BiSbSTe2, two-dimensional crystal | HSE (remark: doubtful) | ionisation energy 5.4 eV
Sn7GeSi4C4 (Cm) | LDA (remark: doubtful: it includes the strain energy of another functional's geometry) | enthalpy of formation 0.2 eV atom⁻¹
wurtzite-stannite Cu2CdGeS4 (Pmn21), Br substituting for S (site 2 of 3), 12.5% Br | r2SCAN+rVV10 | largest atomic spin magnetic moment 0.213 Bohr magnetons
InGa4As5 (R3m) | GGA-PBE | enthalpy of formation -0.3 eV atom⁻¹
palladium (No. 225) | GGA-PBE (remark: doubtful) | D(E) averaged from about 0.4 eV below to about 0.4 eV above E_F 1.604 states/eV per atom
Fe-Co-Pd compound FeCoPd (No. 107), (100) slab, 7.2 Å film | GGA-PBE | E_surf 1.9 J/m2
Y2Te2Se, substitutional Sb on the Te site (SbTe) in a sheet, 1 in 14 | HSE03 (remark: doubtful) | M_tot per cell 1 Bohr magnetons | largest atomic spin magnetic moment 0.259 Bohr magnetons
Co3Ni3P4 (cobalt nickel phosphide) (No. 25), neutral Ni vacancy (VNi) (11-fold site), 30-atom cell | r²SCAN (remark: doubtful: the average over energy may be far from the value at the Fermi level itself, and can even change the other way) | D(E) averaged from about 0.4 eV below to about 0.4 eV above E_F 0.405 states/eV per atom
ordered Ge0.25Si0.75O2 (No. 10), substitutional Al on the Ge site (AlGe), 1 in 4 | GGA-PBE | theoretical maximum gap around the Fermi energy 3.822 eV | theoretical highest occupied to lowest unoccupied eigenvalue gap 0.000 eV
HfSiC2 (P3m1), P substituting for C (site 3 of 6), 16.7% P | MS2 (remark: doubtful) | M_tot per cell 0.085 Bohr magnetons | largest atomic spin magnetic moment 0.025 Bohr magnetons
WSeS (C2/m) | r2SCAN+D3(BJ) | length of lattice vector a 26.20 Å | b 3.232 Å | unit-cell edge length c 5.585 Å | density ρ 8.444 g/cm^3 | average distance from each atom to its closest neighbor 2.442 Å | conventional-cell β 101.2 degrees
GeSiN2O (Cm) | GGA-PBE | enthalpy of formation -1.0 eV atom⁻¹
aluminum phosphate (No. 82) | GGA-PBEsol | length of lattice vector a 5.052 Å | unit-cell edge length c 7.418 Å
MoVS3Se (No. 156), substitutional Ga on the vanadium site (Ga_V), 1 in 4 | SevenNet-l3i5 (machine-learned potential) (remark: doubtful: it includes the strain energy of another functional's geometry) | ΔE_sub 2.4 eV
HfTiO4 (Pc), (010) surface, 5.3 Å film | GGA-PBEsol | electron affinity χ 4.2 eV
ordered Ge0.5Si0.5O2 (No. 14), (010) slab, 8.7 Å film | HSE06@PBE | electron affinity χ 5.2 eV
ordered Ta0.5Nb0.5As0.5P0.5 (No. 44), (100) slab, 6.7 Å film | PET-OMat-S (machine-learned potential) | E_surf 2.3 J/m2
BiSbBr6 (R3) | PET-OMAD-S+D3(BJ) (machine-learned potential) (remark: without LO-TO splitting) | top zone-centre optical mode 184 cm-1
Li2CdCl4 (lithium cadmium chloride) (No. 227) | PBE+D3 | enthalpy of formation -1.7 eV atom⁻¹
TiMoN2 (titanium molybdenum nitride) (No. 164) | GGA-PBEsol | K_0 335 GPa
W2MoGeSi5 (No. 1), substitutional Pb on the Ge site (PbGe), 1 in 4 | GGA-PBE | D(E) averaged from about 0.4 eV below to about 0.4 eV above E_F 0.155 states/eV per atom
KCu3S2 (potassium copper sulfide) (No. 12), (100) slab, 13.2 Å film | GGA-PBEsol | average distance from each atom to its closest neighbor 2.343 Å | film thickness (nucleus to nucleus) 12.50 Å | shortest interatomic distance 2.113 Å
ZrSnS4 (zirconium tin sulfide) (No. 10), two-dimensional crystal, 2 layers | HSE | ionisation energy 7.3 eV
WHfS2Se2 (No. 6) | PBE+D3(BJ) | enthalpy of formation -0.9 eV atom⁻¹
AlBr3 (C2/m), sheet, 3 layers | PBE+D4 | ionisation energy 6.9 eV
Pd2GeSi (P21), (100) surface, 4.9 Å film | GGA-PBEsol | E_surf 0.8 J/m2
AgI (Fm-3m) | vdW-DF2 | Γ-point frequency of the computational cell's topmost phonon branch 88.78 cm-1
CaSiTe3 (No. 160), two-dimensional crystal, 2 layers | optB88-vdW | cleaving energy 0.4 J/m2
BiSb3Se2Te4 (Pm), sheet, 1 layer | SevenNet-l3i5+D3(BJ) (machine-learned potential) | enthalpy of formation -0.1 eV atom⁻¹
Ca3S2Se (No. 187), (11-20) slab, 6.0 Å film | r2SCAN+rVV10 | ionisation energy 4.6 eV
Sc4CN3 (No. 221) | GGA-PBE | density ρ 4.114 g/cm^3 | average distance from each atom to its closest neighbor 2.277 Å | length of lattice vector a 4.553 Å | average distance from N to its 6 nearest neighbors 2.277 Å | average distance from C to its 6 nearest neighbors 2.277 Å
PbSnI2Br2, sheet | HSEsol | electron affinity χ 4.2 eV